Relaxed structures from a DFT study of interstitial C near the interface of nitrided SiO2 on the polar faces of 4H-SiC

They can include metastable forms and reference structures, such as a clean host or a free molecule. Learned potentials proposed many of the starting structures, and made any amorphous part.

A periodic cell (C84H3N13O62Si122), relaxed in r2SCAN:
284
Lattice="11.0972 0 0 -0.4268 11.089 0 -0.4669 -0.38 26.8402" pbc="T T T"
C 8.002 0.726 0.518
C 2.047 2.077 0.71
C 6.359 6.541 0.749
C 3.308 7.304 0.687
C 0.241 7.977 0.658
C 10.149 2.961 0.757
N 5.026 1.399 0.918
N 7.105 3.64 0.923
C 1.232 5.076 0.851
N 9.281 5.901 0.915
N 8.395 8.829 0.866
N 5.424 9.587 0.863
N 2.48 10.271 0.937
N 10.583 10.983 0.852
N 4.207 4.303 0.97
Si 7.121 10.039 1.244
Si 9.762 1.137 1.252
Si 6.702 1.933 1.325
Si 8.795 4.214 1.326
Si 5.045 7.873 1.277
Si 2.019 8.573 1.319
Si 10.076 9.31 1.266
Si 1.603 0.34 1.352
Si 3.779 2.607 1.366
Si 0.777 3.349 1.412
Si 5.856 4.797 1.427
Si 2.958 5.531 1.421
Si -0.134 6.286 1.434
Si 8.072 7.122 1.373
Si 4.163 10.781 1.363
C 9.723 1.111 3.145
C 1.597 0.391 3.246
C 6.775 1.895 3.223
C 8.859 4.211 3.153
C 5.005 7.788 3.195
C 2.017 8.515 3.218
C 10.153 9.249 3.183
C 7.14 10.054 3.182
C 3.745 2.606 3.268
C 0.754 3.34 3.285
C 5.868 4.843 3.299
C 2.892 5.573 3.29
C -0.097 6.315 3.287
C 7.995 7.101 3.251
C 4.171 10.76 3.252
Si 8.544 2.455 3.664
Si 6.707 8.325 3.849
Si 8.857 10.478 3.821
Si 6.31 0.183 3.881
Si 3.304 0.883 3.89
Si 0.299 1.607 3.876
Si 5.478 3.099 3.912
Si 2.465 3.834 3.909
Si 10.558 4.59 3.883
Si 7.566 5.377 3.881
Si 4.591 6.074 3.901
Si 1.606 6.804 3.894
Si 9.709 7.552 3.885
Si 3.728 9.026 3.858
Si 0.741 9.748 3.861
C 8.666 2.847 5.39
C 8.868 10.322 5.727
C 6.242 0.122 5.795
C 3.288 0.875 5.791
C 0.272 1.567 5.777
C 5.452 3.094 5.82
C 2.428 3.825 5.796
C 10.574 4.621 5.777
C 7.502 5.467 5.774
C 4.564 6.063 5.791
C 1.598 6.799 5.789
C 9.7 7.504 5.779
C 6.67 8.317 5.761
C 3.705 9 5.772
C 0.739 9.723 5.768
C 8.274 1.813 6.155
Si 1.584 0.356 6.399
Si 9.756 0.855 6.439
Si 3.714 2.604 6.421
Si 0.695 3.32 6.394
Si 8.81 4.338 6.362
Si 5.848 4.847 6.422
Si 2.864 5.558 6.411
Si -0.104 6.318 6.404
Si 7.96 7.125 6.411
Si 4.986 7.784 6.413
Si 2.013 8.509 6.42
Si 10.149 9.185 6.405
Si 7.121 9.997 6.402
Si 4.115 10.713 6.42
Si 6.546 1.786 6.611
C 8.789 4.087 8.234
C 1.574 0.352 8.287
C 9.689 1.057 8.313
C 3.706 2.597 8.306
C 0.709 3.327 8.278
C 5.83 4.826 8.314
C 2.861 5.555 8.294
C -0.144 6.3 8.286
C 7.968 7.056 8.31
C 4.979 7.775 8.311
C 1.994 8.5 8.324
C 10.118 9.24 8.31
C 7.114 9.993 8.305
C 4.116 10.719 8.327
C 6.62 1.839 8.448
Si 10.066 2.825 8.835
Si 2.006 2.072 8.892
Si 7.098 3.593 8.949
Si 1.145 5.083 8.888
Si 9.249 5.805 8.927
Si 6.259 6.549 8.947
Si 8.404 8.772 8.948
Si 7.962 0.613 8.971
Si 4.93 1.349 9.015
Si 4.124 4.323 8.955
Si 3.275 7.271 8.959
Si 0.284 8.006 8.961
Si 5.404 9.491 8.955
Si 2.414 10.22 8.967
Si -0.54 10.955 8.965
C 10.057 2.829 10.7
C 2.018 2.061 10.757
C 7.118 3.595 10.843
C 1.146 5.095 10.753
C 9.252 5.793 10.832
C 6.258 6.541 10.845
C 8.4 8.775 10.845
C -0.121 -0.111 10.863
C 7.968 0.622 10.859
C 4.946 1.353 10.891
C 4.128 4.319 10.867
C 3.263 7.262 10.87
C 0.264 8.006 10.871
C 5.396 9.48 10.86
C 2.404 10.217 10.881
Si 0.703 3.326 11.155
Si 9.691 1.137 11.445
Si 8.845 4.057 11.442
Si 7.973 7.042 11.444
Si 1.574 0.386 11.521
Si 6.673 1.866 11.459
Si 3.671 2.596 11.491
Si 5.846 4.819 11.49
Si 2.825 5.532 11.497
Si -0.138 6.265 11.494
Si 4.969 7.745 11.503
Si 1.968 8.484 11.502
Si 10.104 9.269 11.494
Si 7.102 9.989 11.476
Si 4.115 10.712 11.495
C 0.709 3.32 12.883
C 9.708 1.165 13.345
C 6.664 1.878 13.328
C 7.982 7.05 13.311
C 3.663 2.609 13.397
C 8.882 4.044 13.363
C 5.885 4.827 13.405
C 2.805 5.497 13.438
C 4.951 7.715 13.426
C 1.951 8.478 13.387
C 10.097 9.304 13.402
C 7.093 9.999 13.362
C 4.118 10.701 13.382
C 1.575 0.411 13.513
C -0.147 6.245 13.451
Si 0.338 1.833 13.913
Si 8.388 2.353 13.937
Si 2.187 3.732 13.904
Si -0.396 4.376 13.911
Si 7.645 5.324 13.935
Si 3.668 8.973 13.95
Si 6.238 0.152 13.967
Si 3.316 0.882 14.033
Si 5.403 3.124 14.006
Si 9.66 7.575 13.97
Si 6.682 8.253 13.988
Si 8.789 10.547 13.96
Si 4.533 5.957 14.066
Si 1.549 6.726 14.095
Si 0.702 9.737 14.088
C 0.711 3.297 15.207
H 6.694 8.238 15.469
O 8.377 2.189 15.578
O 7.94 5.445 15.551
O 3.476 8.93 15.573
O 8.545 10.736 15.596
N 6.29 0.406 15.711
O 3.627 0.966 15.658
O 4.536 5.679 15.709
N 9.492 7.769 15.683
N 5.365 3.102 15.767
N 0.723 9.423 15.836
N 1.618 6.789 15.874
Si 7.914 0.752 16.209
Si 5.049 1.464 16.314
H 0.695 3.273 16.295
Si 2.12 8.43 16.311
Si 8.976 6.312 16.444
Si 5 4.496 16.745
O 10.347 5.437 16.716
Si -0.636 8.77 16.715
Si 0.601 6.25 17.191
O 6.114 5.169 17.726
O 0.018 7.678 17.739
O 7.914 0.867 17.787
O 3.901 3.935 17.84
O 8.217 6.767 17.767
O 2.582 8.417 17.837
O 9.744 9.684 17.841
O 4.904 1.521 17.93
Si 6.868 6.344 18.537
O 1.162 5.652 18.612
O 5.953 7.672 18.7
O 0.287 0.642 18.824
Si 3.991 2.598 18.766
O 2.512 1.992 18.983
Si 10.009 10.469 19.226
Si 7.621 0.385 19.291
O 6.031 10.336 19.339
Si 2.467 8.852 19.374
O 2.081 10.422 19.388
Si 1.722 0.738 19.577
O 9.009 -0.229 19.805
Si 5.535 8.833 19.753
O 7.433 5.805 19.945
Si 0.686 6.371 20.03
O 3.946 8.772 20.007
O 7.405 1.739 20.143
O 10.146 6.213 20.118
O 1.43 7.834 20.105
O 4.63 2.83 20.222
O -0.376 9.802 20.561
Si 8.808 5.521 20.755
O 8.933 3.893 20.867
O 1.408 0.863 21.176
O 6.225 8.437 21.153
Si 7.924 2.71 21.344
O 1.205 5.64 21.386
Si 5.134 2.625 21.74
Si 0.211 10.665 21.831
O 6.556 3.387 21.914
O 5.437 1.076 22.137
O 7.592 10.423 22.149
O 8.583 6.147 22.217
O 8.663 1.83 22.489
Si 6.605 9.204 22.507
O 3.991 3.128 22.749
O 10.526 0.026 22.778
O 1.27 9.901 22.794
Si 8.972 0.32 22.992
Si 1.306 5.784 22.989
O 5.313 9.816 23.252
O 2.364 6.924 23.431
Si 5.283 0.248 23.52
Si 7.743 6.616 23.492
O 7.341 8.168 23.459
O 1.84 4.379 23.557
O 6.415 5.704 23.663
O -0.087 6.146 23.711
O 3.722 0.233 23.854
Si 3.198 3.67 24.038
Si 2.046 10.359 24.15
O 8.618 0.006 24.558
O 4.607 7.327 24.67
O 6.145 0.893 24.755
O 4.214 4.689 24.776
Si 5.31 5.871 24.819
O 8.654 6.546 24.805
Si 3.009 7.528 24.776
O 2.588 9.062 24.922
O 1.524 0.132 25.125
O 2.676 2.536 25.066
Si 10.147 6.064 25.08
O -0.023 2.16 25.176
O 8.295 2.375 25.312
O 10.013 4.473 25.422
Si 7.607 0.882 25.489
Si 1.448 1.656 25.672
Si 9.765 2.915 25.779
O 2.557 6.706 26.11
O -0.248 7.164 26.09
O 6.14 5.882 26.199
H 0.816 4.692 26.601

A periodic cell (C84H3N13O62Si122), relaxed in r2SCAN:
284
Lattice="11.0972 0 0 -0.4268 11.089 0 -0.4669 -0.38 26.8402" pbc="T T T"
C 7.981 0.679 0.517
C 2.018 2.04 0.703
C 3.285 7.269 0.692
C 0.208 7.92 0.676
C 10.125 2.919 0.785
C 6.339 6.499 0.754
N 10.557 10.933 0.849
N 4.99 1.354 0.896
C 1.213 5.037 0.861
N 8.373 8.767 0.877
N 5.402 9.545 0.859
N 2.448 10.224 0.927
N 7.092 3.59 0.965
N 4.193 4.266 0.97
N 9.246 5.798 1.015
Si 7.099 9.989 1.243
Si 1.577 0.298 1.339
Si 9.742 1.094 1.254
Si 6.665 1.878 1.319
Si 3.749 2.568 1.349
Si 5.025 7.835 1.281
Si 1.991 8.528 1.327
Si 10.05 9.261 1.274
Si 0.758 3.312 1.42
Si 8.772 4.111 1.435
Si 5.841 4.76 1.435
Si 2.943 5.496 1.424
Si 8.047 7.06 1.401
Si 4.133 10.736 1.35
Si -0.159 6.227 1.464
C 9.711 1.072 3.137
C 1.576 0.356 3.232
C 6.693 1.828 3.199
C 3.705 2.571 3.242
C 4.99 7.757 3.198
C 1.989 8.478 3.222
C 10.132 9.212 3.191
C 7.123 10.015 3.178
C 4.133 10.713 3.237
C 0.738 3.317 3.291
C 8.825 4.047 3.326
C 5.858 4.814 3.304
C 2.881 5.546 3.292
C -0.121 6.266 3.314
C 7.981 7.046 3.272
Si 8.426 2.253 3.76
Si 8.841 10.447 3.821
Si 6.258 0.121 3.885
Si 3.282 0.85 3.881
Si 0.301 1.581 3.862
Si 5.418 3.068 3.883
Si 2.45 3.811 3.908
Si 10.543 4.545 3.93
Si 7.557 5.326 3.924
Si 4.582 6.047 3.908
Si 1.591 6.771 3.904
Si 9.693 7.521 3.899
Si 6.694 8.29 3.856
Si 3.703 8.989 3.861
Si 0.721 9.721 3.864
C 8.343 1.879 5.563
C 8.848 10.402 5.737
C 6.193 0.099 5.788
C 3.276 0.859 5.778
C 0.302 1.599 5.762
C 5.391 3.083 5.758
C 2.433 3.827 5.793
C 10.595 4.617 5.809
C 7.524 5.462 5.796
C 4.58 6.052 5.793
C 1.604 6.797 5.796
C 9.697 7.527 5.792
C 6.672 8.318 5.765
C 3.69 8.981 5.769
C 0.727 9.728 5.768
C 8.056 3.018 6.284
Si 1.584 0.362 6.394
Si 9.746 0.992 6.364
Si 6.641 1.832 6.439
Si 3.71 2.589 6.399
Si 0.729 3.332 6.412
Si 5.859 4.806 6.415
Si 2.88 5.556 6.413
Si -0.086 6.339 6.418
Si 7.96 7.139 6.424
Si 4.985 7.778 6.413
Si 2.009 8.51 6.421
Si 10.131 9.23 6.412
Si 7.098 10.022 6.398
Si 4.104 10.697 6.413
Si 8.917 4.483 6.55
C 9.678 1.123 8.245
C 1.58 0.37 8.278
C 6.683 1.833 8.341
C 3.732 2.6 8.286
C 0.74 3.345 8.29
C 5.856 4.819 8.303
C 2.882 5.564 8.295
C -0.12 6.335 8.301
C 7.986 7.074 8.324
C 4.993 7.778 8.309
C 2.007 8.517 8.323
C 10.12 9.271 8.31
C 7.122 10.003 8.298
C 4.122 10.72 8.314
C 8.868 4.181 8.386
Si -0.121 -0.09 8.933
Si 7.974 0.631 8.935
Si 2.036 2.084 8.888
Si 10.103 2.859 8.868
Si 7.137 3.591 8.92
Si 4.15 4.324 8.944
Si 1.169 5.106 8.898
Si 6.276 6.551 8.944
Si 8.409 8.796 8.949
Si 5.415 9.5 8.946
Si 4.985 1.354 8.954
Si 9.289 5.875 9.004
Si 3.29 7.283 8.958
Si 0.301 8.042 8.965
Si 2.424 10.238 8.96
C 10.085 2.844 10.719
C -0.112 -0.083 10.841
C 7.991 0.643 10.836
C 4.984 1.372 10.848
C 2.042 2.079 10.752
C 7.139 3.607 10.829
C 1.164 5.117 10.761
C 6.278 6.554 10.844
C 8.414 8.797 10.844
C 4.148 4.335 10.858
C 9.279 5.837 10.883
C 3.28 7.279 10.868
C 0.283 8.034 10.873
C 5.413 9.494 10.851
C 2.42 10.238 10.873
Si 0.731 3.344 11.161
Si 9.707 1.155 11.445
Si 6.699 1.884 11.444
Si 8.863 4.079 11.444
Si 1.588 0.406 11.508
Si 3.702 2.609 11.471
Si 5.868 4.829 11.481
Si 2.848 5.549 11.496
Si -0.112 6.295 11.516
Si 7.985 7.071 11.462
Si 4.987 7.761 11.499
Si 1.988 8.507 11.5
Si 10.118 9.296 11.486
Si 7.118 10.014 11.465
Si 4.137 10.734 11.473
C 0.733 3.34 12.886
C 9.725 1.183 13.345
C 6.683 1.895 13.316
C 7.993 7.075 13.323
C 3.687 2.622 13.381
C 8.901 4.063 13.367
C 5.905 4.842 13.4
C 2.826 5.514 13.437
C 4.968 7.734 13.425
C 1.97 8.497 13.385
C 10.113 9.326 13.397
C 7.109 10.022 13.353
C 4.136 10.722 13.364
C 1.591 0.428 13.502
C -0.123 6.266 13.464
Si 0.357 1.85 13.911
Si 8.405 2.371 13.935
Si 2.213 3.747 13.901
Si -0.374 4.394 13.915
Si 7.661 5.342 13.937
Si 3.685 8.995 13.943
Si 6.254 0.172 13.956
Si 3.333 0.899 14.018
Si 5.422 3.138 13.997
Si 9.676 7.597 13.972
Si 6.695 8.279 13.991
Si 8.803 10.567 13.956
Si 4.554 5.974 14.063
Si 1.572 6.745 14.099
Si 0.719 9.756 14.083
C 0.735 3.31 15.208
H 6.7 8.279 15.472
O 3.637 0.98 15.644
O 8.387 2.203 15.577
O 7.955 5.462 15.553
O 3.491 8.957 15.568
O 8.555 10.75 15.593
N 6.3 0.42 15.701
O 4.555 5.693 15.706
N 9.505 7.789 15.684
N 5.376 3.114 15.759
N 0.738 9.443 15.833
N 1.641 6.811 15.877
Si 7.922 0.765 16.204
Si 5.057 1.476 16.304
H 0.72 3.284 16.297
Si 2.138 8.455 16.309
Si 8.992 6.33 16.443
Si 5.013 4.505 16.739
O 10.366 5.458 16.708
Si -0.621 8.788 16.712
Si 0.617 6.271 17.188
O 6.13 5.173 17.72
O 0.034 7.698 17.738
O 7.917 0.876 17.784
O 3.914 3.943 17.837
O 8.234 6.775 17.77
O 2.594 8.444 17.837
O 9.749 9.699 17.836
O 4.909 1.529 17.922
Si 6.881 6.349 18.531
O 1.167 5.665 18.612
O 5.962 7.676 18.689
O 0.3 0.649 18.822
Si 4.001 2.605 18.763
O 2.522 2.001 18.988
Si 10.016 10.481 19.221
Si 7.626 0.393 19.288
O 6.042 10.338 19.338
Si 2.478 8.861 19.378
O 2.095 10.432 19.407
Si 1.731 0.747 19.583
Si 5.546 8.833 19.747
O 9.018 -0.212 19.804
O 7.437 5.806 19.941
Si 0.688 6.38 20.03
O 3.958 8.773 20.008
O 7.405 1.743 20.145
O 10.146 6.219 20.123
O 1.44 7.839 20.105
O 4.638 2.833 20.221
O -0.374 9.805 20.554
Si 8.808 5.524 20.757
O 8.931 3.896 20.878
O 6.241 8.428 21.143
O 1.404 0.869 21.181
Si 7.923 2.71 21.35
O 1.2 5.644 21.386
Si 5.132 2.618 21.742
Si 0.208 10.664 21.826
O 6.554 3.38 21.925
O 5.431 1.067 22.133
O 8.571 6.15 22.219
O 7.587 10.418 22.151
O 8.661 1.826 22.494
Si 6.602 9.196 22.502
O 10.523 0.019 22.776
O 3.986 3.111 22.753
O 1.265 9.891 22.784
Si 8.969 0.314 22.993
Si 1.295 5.771 22.99
O 5.296 9.8 23.231
O 2.344 6.914 23.441
Si 5.271 0.231 23.511
O 1.832 4.364 23.545
Si 7.726 6.61 23.494
O 7.329 8.163 23.466
O 6.396 5.699 23.663
O -0.103 6.111 23.718
O 3.711 0.222 23.851
Si 3.184 3.652 24.037
Si 2.035 10.347 24.144
O 8.617 -0.005 24.558
O 4.589 7.308 24.689
O 6.134 0.86 24.752
O 4.199 4.67 24.78
Si 5.296 5.852 24.826
O 8.636 6.527 24.808
Si 2.992 7.516 24.785
O 2.577 9.053 24.921
O 1.501 0.12 25.109
O 2.643 2.524 25.064
Si 10.126 6.036 25.081
O -0.061 2.146 25.195
O 8.262 2.352 25.335
O 9.975 4.455 25.45
Si 7.592 0.85 25.492
Si 1.416 1.639 25.667
Si 9.726 2.898 25.808
O 2.527 6.692 26.113
O -0.279 7.12 26.107
O 6.131 5.853 26.204
H 0.79 4.666 26.61

A periodic cell (C84H3N13O62Si122), relaxed in r2SCAN:
284
Lattice="11.0972 0 0 -0.4268 11.089 0 -0.4669 -0.38 26.8402" pbc="T T T"
C 8.008 0.719 0.522
C 2.045 2.073 0.695
C 6.362 6.539 0.735
C 3.308 7.304 0.681
C 0.234 7.966 0.67
C 10.153 2.956 0.769
C 1.236 5.074 0.848
N 5.026 1.396 0.905
N 7.115 3.63 0.943
N 8.399 8.808 0.869
N 5.428 9.586 0.851
N 2.478 10.267 0.931
N 10.577 10.98 0.866
N 4.212 4.302 0.953
N 9.276 5.854 0.971
Si 7.127 10.026 1.236
Si 1.603 0.338 1.346
Si 9.762 1.144 1.27
Si 6.703 1.922 1.325
Si 3.774 2.605 1.338
Si 5.047 7.874 1.266
Si 2.019 8.569 1.321
Si 10.074 9.305 1.276
Si 4.164 10.777 1.349
Si 0.785 3.348 1.408
Si 8.801 4.166 1.389
Si 5.862 4.801 1.407
Si 2.963 5.53 1.413
Si -0.134 6.271 1.447
Si 8.072 7.099 1.381
C 1.606 0.392 3.239
C 9.724 1.136 3.163
C 6.741 1.881 3.219
C 3.729 2.607 3.233
C 8.862 4.125 3.248
C 5.011 7.796 3.183
C 2.018 8.516 3.22
C 10.151 9.254 3.193
C 7.153 10.044 3.168
C 4.17 10.756 3.24
C 0.769 3.348 3.278
C 5.874 4.858 3.271
C 2.9 5.578 3.282
C -0.095 6.309 3.299
C 8.002 7.075 3.258
Si 8.476 2.382 3.798
Si 5.436 3.124 3.849
Si 6.718 8.31 3.843
Si 8.862 10.499 3.822
Si 6.307 0.155 3.86
Si 3.314 0.889 3.884
Si 0.327 1.616 3.868
Si 2.476 3.842 3.907
Si 10.575 4.583 3.899
Si 7.577 5.346 3.893
Si 4.597 6.088 3.886
Si 1.614 6.805 3.896
Si 9.711 7.554 3.89
Si 3.734 9.032 3.859
Si 0.745 9.754 3.864
C 8.536 2.393 5.648
C 5.445 3.137 5.728
C 8.859 10.485 5.734
C 6.324 0.173 5.783
C 3.317 0.893 5.785
C 0.328 1.611 5.767
C 2.476 3.839 5.8
C 10.584 4.593 5.779
C 7.573 5.335 5.78
C 4.584 6.095 5.773
C 1.609 6.811 5.788
C 9.704 7.548 5.779
C 6.707 8.289 5.751
C 3.735 9.043 5.773
C 0.747 9.749 5.766
Si 6.834 1.946 6.173
Si 1.606 0.381 6.395
Si 9.713 1.113 6.364
Si 3.77 2.606 6.421
Si 0.753 3.342 6.4
Si 8.872 4.108 6.368
Si 5.853 4.866 6.4
Si 2.887 5.576 6.41
Si -0.106 6.322 6.399
Si 7.993 7.056 6.406
Si 5.002 7.811 6.411
Si 2.029 8.532 6.416
Si 10.136 9.264 6.402
Si 7.158 9.993 6.396
Si 4.172 10.773 6.43
C 6.829 2.376 7.909
C 1.587 0.37 8.281
C 9.658 1.079 8.258
C 3.761 2.607 8.322
C 0.719 3.33 8.284
C 8.856 4.12 8.251
C 5.783 4.971 8.293
C 2.863 5.567 8.293
C -0.123 6.317 8.278
C 7.99 7.012 8.302
C 4.968 7.821 8.306
C 2.001 8.509 8.317
C 10.13 9.252 8.301
C 7.156 9.851 8.282
C 4.112 10.726 8.337
C 6.615 1.4 8.823
Si -0.114 -0.111 8.93
Si 2.025 2.09 8.898
Si 10.057 2.82 8.867
Si 7.101 3.849 8.896
Si 1.152 5.092 8.89
Si 9.289 5.81 8.925
Si 6.247 6.624 8.947
Si 8.439 8.701 8.937
Si 8.059 0.377 9
Si 4.132 4.352 8.964
Si 3.278 7.283 8.959
Si 0.297 8.019 8.952
Si 5.41 9.504 8.96
Si 2.409 10.219 8.968
Si 4.855 1.306 9.151
C 10.054 2.821 10.718
C -0.119 -0.107 10.841
C 2.008 2.069 10.763
C 7.097 3.618 10.782
C 1.144 5.098 10.754
C 9.258 5.789 10.829
C 6.256 6.559 10.844
C 8.408 8.753 10.838
C 8.012 0.57 10.884
C 4.12 4.324 10.877
C 3.263 7.268 10.87
C 0.265 8.005 10.864
C 5.394 9.493 10.869
C 2.394 10.21 10.884
C 4.861 1.339 10.992
Si 0.697 3.33 11.164
Si 6.655 1.85 11.35
Si 8.831 4.054 11.427
Si 7.977 7.033 11.447
Si 1.571 0.388 11.518
Si 9.706 1.127 11.462
Si 3.638 2.61 11.539
Si 5.838 4.828 11.485
Si 2.821 5.539 11.502
Si -0.14 6.267 11.495
Si 4.967 7.754 11.509
Si 1.963 8.483 11.505
Si 10.106 9.269 11.484
Si 7.11 9.962 11.494
Si 4.091 10.698 11.535
C 0.71 3.324 12.891
C 6.665 1.877 13.275
C 8.871 4.042 13.347
C 7.98 7.047 13.312
C 9.713 1.163 13.352
C 3.647 2.623 13.432
C 5.883 4.827 13.398
C 2.799 5.502 13.442
C 4.949 7.714 13.431
C 1.949 8.477 13.393
C 10.097 9.305 13.396
C 7.094 9.987 13.374
C 4.111 10.689 13.41
C 1.572 0.413 13.516
C -0.151 6.245 13.451
Si 0.335 1.837 13.921
Si 8.376 2.349 13.914
Si 2.177 3.742 13.927
Si -0.409 4.376 13.907
Si 7.641 5.32 13.931
Si 6.24 0.158 13.952
Si 3.312 0.884 14.047
Si 5.41 3.118 13.994
Si 9.657 7.576 13.967
Si 6.679 8.245 13.997
Si 3.666 8.966 13.966
Si 8.79 10.546 13.962
Si 4.53 5.955 14.065
Si 1.542 6.727 14.099
Si 0.7 9.737 14.089
C 0.691 3.305 15.215
O 7.94 5.439 15.547
H 6.691 8.218 15.478
O 8.371 2.194 15.559
O 3.473 8.912 15.588
O 8.549 10.739 15.599
N 6.294 0.413 15.697
O 3.625 0.967 15.672
O 4.538 5.676 15.706
N 9.49 7.768 15.68
N 5.38 3.101 15.761
N 0.72 9.421 15.839
N 1.608 6.785 15.879
Si 7.915 0.76 16.199
Si 5.056 1.466 16.309
H 0.665 3.282 16.303
Si 2.111 8.424 16.319
Si 8.97 6.312 16.441
Si 5.007 4.492 16.737
O 10.338 5.437 16.724
Si 10.455 8.769 16.714
Si 0.592 6.249 17.194
O 6.114 5.169 17.724
O 0.011 7.679 17.742
O 7.91 0.878 17.778
O 3.906 3.93 17.832
O 8.21 6.772 17.762
O 2.572 8.408 17.846
O 9.735 9.683 17.84
O 4.917 1.523 17.929
Si 6.863 6.348 18.534
O 1.156 5.654 18.616
O 5.945 7.675 18.698
O 0.288 0.642 18.812
Si 3.996 2.595 18.759
O 2.517 1.989 18.971
Si 10.005 10.475 19.219
Si 7.617 0.394 19.282
O 6.032 10.34 19.332
Si 2.464 8.852 19.378
O 2.078 10.421 19.388
Si 1.721 0.74 19.567
Si 5.533 8.838 19.749
O 9.007 -0.213 19.799
O 7.428 5.814 19.944
Si 0.681 6.374 20.031
O 3.945 8.778 20.009
O 7.397 1.744 20.139
O 10.14 6.22 20.116
O 1.427 7.835 20.115
O 4.625 2.828 20.22
O -0.382 9.809 20.556
Si 8.804 5.525 20.751
O 8.928 3.897 20.86
O 6.226 8.444 21.149
O 1.404 0.872 21.166
Si 7.919 2.715 21.338
O 1.194 5.639 21.387
Si 5.131 2.628 21.738
Si 0.208 10.673 21.822
O 6.552 3.392 21.91
O 5.437 1.082 22.142
O 7.594 10.429 22.147
O 8.583 6.146 22.217
O 8.659 1.838 22.486
Si 6.608 9.21 22.503
O 3.988 3.133 22.746
O 10.527 0.036 22.773
O 1.27 9.909 22.782
Si 8.972 0.328 22.988
Si 1.3 5.787 22.988
O 5.315 9.819 23.251
O 2.358 6.927 23.426
Si 5.284 0.25 23.523
Si 7.74 6.62 23.488
O 7.346 8.174 23.454
O 1.836 4.383 23.558
O 6.407 5.714 23.649
O -0.091 6.148 23.717
O 3.724 0.234 23.858
Si 3.195 3.674 24.034
Si 2.042 10.363 24.141
O 8.622 0.013 24.555
O 4.599 7.332 24.67
O 6.146 0.889 24.761
O 4.212 4.693 24.773
Si 5.307 5.877 24.811
O 8.646 6.544 24.805
Si 3.001 7.532 24.771
O 2.577 9.065 24.916
O 1.513 0.137 25.109
O 2.668 2.538 25.059
Si 10.139 6.066 25.081
O -0.035 2.169 25.178
O 8.289 2.378 25.324
O 10.003 4.48 25.436
Si 7.61 0.88 25.491
Si 1.438 1.659 25.661
Si 9.755 2.922 25.791
O 2.546 6.711 26.106
O -0.265 7.161 26.1
O 6.149 5.892 26.184
H 0.814 4.699 26.597
